Calculated properties

With HSEsol, we obtain for RbLiSe [P4/nmm] a total magnetic moment per atom of 0.0 μ_B/atom. Calculations on cubic K2LiAlF6 with GGA-PBE yield a total magnetic moment per atom of 0.0 μ_B/atom.